First-principles data

r2SCAN predicts that Sn2NbVO8F2 (Cm) (remark: doubtful) has an orientationally averaged effective hole mass (harmonic average) of 3.734 m₀.